According to r2SCAN+rVV10, C$_{24}$H$_{10}$F$_{24}$N$_{10}$Ir$_{2}$ in #2 (remark: without LO-TO splitting) has a highest phonon wavenumber at q = 0 (without LO–TO splitting) of 3295 cm-1. According to SevenNet-0 (machine-learned potential), BeNaSb in #129 (remark: without LO-TO splitting) has a highest phonon wavenumber at q = 0 (without LO–TO splitting) of 367 cm-1.